Computed values

Hf2AlSi2 (Immm); r2SCAN; compression modulus 148 GPa
Sc3Tc16ZnZr4 (P3m1), spin-orbit: if heavy; r2SCAN with the coupling to phonons; γ (r2SCAN, with SOC correction if any) 135.54 mJ/(mol K²)